the product complex of the gas-phase ligand exchange TaHF4 + AlH3 → TaH2F3 + AlH2F, singlet by PW6B95-D3(BJ)//ωB97X-D3(BJ) (remark: not checked against measurements) -> enthalpy at 298 K relative to the separated reactants -144.8 kJ/mol